Computed values

hybrid DFT (HSE06) run on 4H-SiC (P63mc), Mg on Si's site next to Si on C's site, 4H polytype, charge +3, spin 1/2, on the quasi-cubic site of C and the quasi-cubic site of Si, about Cs symmetry, nucleus: Si with 4 C at 1.86 to 1.89 Å, 2.86 Å from the atom with the most spin, mean of 3 alike finished: net spin within the atom's Voronoi cell = 0.016 electrons, site-projected net spin of s character (PAW sphere) = 0.002 electrons, PAW-sphere p spin population of the atom = 0.004 electrons, d-projected spin magnetization within the atom's PAW sphere = 0.004 electrons
DD-PBE0 on HSE06 geometries run on HfO2 (#29), N substitutional on O next to a Ta substitutional on Hf, charge +1, spin 1/2, on the O site with 3 Hf at a mean 2.10 Å, about C1 symmetry, nucleus: Hf with 6 O at 2.03 to 2.24 Å and 1 N at 2.25 Å, 2.25 Å from the atom with the most spin (remark: the electron may be partly the host's own) finished: net spin within the atom's Voronoi cell = -0.006 electrons